Simulation summary

Compound; Symmetry; Functional; Electronic heat capacity coefficient γel [mJ/(mol K²)]
V5Ba2As5; I4/m; PBEsol with the coupling to phonons; 25.97
PdNb3; Pm-3n; PBEsol with the coupling to phonons; 30.89
Pd5B; P21/c; PBEsol with the coupling to phonons; 4.98